- orthorhombic ordered HgS0.25Se0.75 (#38): PET-OMat-S (machine-learned potential) volume 29.8 Å³ per atom
- pyrite-type germanium dioxide: hybrid DFT (HSE06) calculated band gap 3.20 eV [lab value: GeO2 (rutile, P42/mnm): band gap 4.6 eV]
- tetragonal Ba4Hf3S10 (#139), sheared by +3.6% between the [100] and [001] axes: MACE-MPA-0+D3(BJ) (machine-learned potential) energy relative to the unstrained cell 2.288 meV/atom, shear stress 0.812 GPa
- monoclinic Rh2Se4Zn (#12): DFT (r2SCAN) density 7.124 g/cm³, mean distance to the nearest neighbour 2.513 Å, lattice constant a 12.66 Å, lattice constant b 3.735 Å, lattice constant c 6.657 Å, β of the conventional cell 119.6 °
- SnSb3 (I4/mmm): DFT (r2SCAN) (remark: doubtful) mean Fermi velocity 9.178 10⁵ m/s
- orthorhombic CoRhSiTi (#65), +2% biaxial strain in (001), no Poisson relaxation: WC calculated band gap 0.00 eV
- polar orthorhombic zirconia, sheared by +1.5% between the [010] and [100] axes: BLYP hole mass (harmonic mean over directions) 1.937 m_e
- monoclinic GaN6Sc4Y (#10), ε_[100] = +1.5%, uniaxial: DFT (r2SCAN) calculated band gap 0.74 eV